Simulation summary

Formula & Space group & Theory & (ρλ)_max (worst transport axis) [×10⁻¹⁶ Ω m²] \\
\hline
Pd$_4$Au$_4$In & I4/mmm & r2SCAN meta-GGA & 10.4 \\